Simulation summary

Compound, System, Method, Remark, log10[k(250 °C)/s⁻¹] for the adsorbed precursor state reacting
amorphous SiO2 with 4.1×10¹⁴ OH/cm², "reaction [C4H12NSi]* + Mo(C6H6)2 → [C4H12NSi]Mo(C6H6)* + C6H6 at a full inhibitor layer of bis(dimethylamino)dimethylsilane (bound by SiMe2(NMe2)2 + H* → SiC4H12N* + C2H7N; 2.1 per nm²), less one molecule per cell,, surface cell area 1.45 nm², p = 10 Pa", transition-state theory on optB88-vdW//r2SCAN+rVV10, "not checked against measurements; from a constrained structure, not a true saddle; one patch of a glass that a learned potential made; the reference layer relaxed to a lower form; the slab has a lower form; with estimated vibrations", -12.2